Calculated properties

Formula & Space group & System & Method & Remark & Result & lab value \\
\hline
AlGaInN$_3$ & Cc & Cd$_\text{In}$, 1 out of 6 & HSE06 & - & calculated largest spacing between adjacent energy levels near the Fermi level 2.278 eV; net spin magnetic moment per cell 1 μ_B; highest spin magnetic moment among all atomic sites 0.336 μ_B & - \\
Al$_3$PdSc$_3$Si$_2$ & P$\bar{6}$2m & - & MS0 & doubtful: it includes the strain energy of another functional's geometry & formation enthalpy -0.81 eV atom⁻¹ & - \\
La2YScO6 & P21/c & - & GGA-PBEsol & - & average volume per atom 14.0 Å^3/atom & - \\
ZnMgFe$_4$Mn$_2$N$_2$ & I4/mmm & - & HSE06 & - & net magnetization 1.69 Bohr magnetons per atom & - \\
GaRu$_6$Ge & P$\bar{6}$m2 & - & PET-OMAD-S (machine-learned potential) & - & average volume per atom 13.5 Å^3/atom & - \\
AlIn$_5$ & Cmmm & - & GGA-PBEsol & doubtful & N(E) within ~0.2 eV of E$_F$ 0.363 states/eV per atom & - \\
Mg2InVO6 & R3 & neutral V-on-In antisite, 40-atom cell & r²SCAN & - & net spin magnetic moment per cell 1.999 μ_B; highest spin magnetic moment among all atomic sites 0.596 μ_B & - \\
Cu$_4$RuY$_5$ & - & slab cut parallel to the (110) plane, about 7 Å thick, with gold in place of the outermost copper & LDA & - & work function 3.14 eV & - \\
CuRh$_5$ & P4/mmm & (101) face, 10.4-Å-thick slab & HSEsol & doubtful: it includes the strain energy of another functional's geometry & surface energy 2.67 J/m² & - \\
GeSi$_3$C$_3$Sn & Amm2 & - & GGA-PBEsol & - & calculated energy gap 0.00 eV & - \\
GaRuSc & P$\bar{6}$2m & neutral Ru$_\text{Ga}$ (next to 3 Ru and 6 Sc), calculated in a cell of 27 atoms & r2SCAN+SOC & - & N(E) within ~0.4 eV of E$_F$ 0.538 states/eV per atom & - \\
CuAg$_4$ & P4/mmm & (110) face, 8.0-Å-thick slab & GGA-PBEsol & - & work function 4.42 eV & - \\
Mo2RuTe4 & P-1 & (010) surface, 13.9 Å film & HSE06 & - & valence band maximum below the vacuum level 5.01 eV & - \\
Mo3Ir & Pm-3n & Li substituting for Ir, 1 in 8 & SOGGA & doubtful & energy of substitution 1.63 eV & - \\
K$_2$CsBr$_3$ & P$\bar{3}$m1 & Cl$_\text{Br}$ (next to 6 K), 1 out of 12 & HSE06 & - & energy of substitution -0.24 eV & - \\
RhScLiSb & F$\bar{4}$3m & Ni$_\text{Rh}$, 1 out of 8 & vdW-DF-cx & doubtful: it includes the strain energy of another functional's geometry & energy of substitution 1.80 eV & - \\
HgCdSSe & Pmn2$_1$ & neutral V$_\text{S}$, supercell size: 32 atoms, reference: pure elements & r2SCAN+D3(BJ)-ATM & doubtful: it includes the strain energy of another functional's geometry & formation energy 1.91 eV & - \\
chalcopyrite zinc silicon diarsenide & - & Hg$_\text{Zn}$, 1 out of 16 & B1WC & - & calculated largest spacing between adjacent energy levels near the Fermi level 1.825 eV; calculated occupied-unoccupied gap 1.825 eV & undoped ZnSiAs2 (chalcopyrite, I-42d): band gap = 1.7 eV (300 K, direct) \\
Ga$_3$PdRh$_2$Sc$_3$ & P31m & neutral Rh$_\text{Ga}$, supercell size: 27 atoms, reference: pure elements & PET-OMat-S (machine-learned potential) & - & formation energy 0.67 eV & - \\
NdPt & Cmcm & (100) surface, 5.8 Å film & MACE-MPA-0 (machine-learned potential) & - & surface energy 1.10 J/m² & - \\
CoAg3C6N6 & P-31m & neutral Ag vacancy, 32-atom cell & HSE06 & - & calculated largest spacing between adjacent energy levels near the Fermi level 4.352 eV; calculated occupied-unoccupied gap 0.528 eV; net spin magnetic moment per cell 1 μ_B; highest spin magnetic moment among all atomic sites 0.296 μ_B & - \\
Ga$_5$InMg$_6$ & C2/m & (010) face, 6.4-Å-thick slab & HSE06 & - & work function 3.84 eV & - \\
TaZrBa$_2$O$_6$ & Fm$\bar{3}$m & - & MACE-MPA-0 (machine-learned potential) & - & bulk modulus B$_0$ 147 GPa & - \\
SrB$_2$C$_2$ & I4/mcm & - & GGA-PBEsol & - & bulk modulus B$_0$ 134 GPa & - \\
Ir2CuPd & F222 & - & mBEEF & - & N(E) within ~0.4 eV of E$_F$ 0.823 states/eV per atom & - \\
Al$_6$Fe & Cmcm & Ta$_\text{Al}$ (site 2 of 3), 1 out of 24 & HSE06 & - & N(E) within ~0.4 eV of E$_F$ 0.263 states/eV per atom & - \\
half-Heusler IrTiAs & - & (110) face, 4.2-Å-thick slab & HISS+SOC & - & valence band maximum below the vacuum level 4.28 eV & - \\
AlSr$_3$O & Pm$\bar{3}$m & - & WC & - & N(E) within ~0.4 eV of E$_F$ 0.700 states/eV per atom & - \\
BiCu$_2$O$_4$ & I4$_1$/a & - & HSE06 & - & calculated energy gap 0.00 eV & - \\
Mo$_8$W$_3$Nb & Cmmm & (010) face, 4.7-Å-thick slab & r²SCAN & - & work function 3.99 eV & - \\
BaPdIn & P-62m & (10-10) surface, 13.4 Å film & HSE06 & doubtful & N(E) within ~0.2 eV of E$_F$ 0.451 states/eV per atom & - \\
FeTlSe$_2$ & C2/m & (100) face, 10.3-Å-thick slab & LDA & not the ground state; doubtful: it includes the strain energy of another functional's geometry & surface energy 0.33 J/m² & - \\